Simulation summary

[PET-MAD-S 1.6+D3(BJ) (machine-learned potential)] RbRhTe₂ in R3m: Voigt–Reuss–Hill shear modulus = 25.33 GPa, Young's modulus (Voigt–Reuss–Hill average) = 64.54 GPa, elastic stiffness coefficient c11 = 80.84 GPa, elastic stiffness coefficient c12 = 31.12 GPa, elastic stiffness coefficient c13 = 30.55 GPa, elastic stiffness coefficient c33 = 81.95 GPa
[HSE06+D3(BJ)] Sb4O4SeS in Pm: me* = 0.68 m_0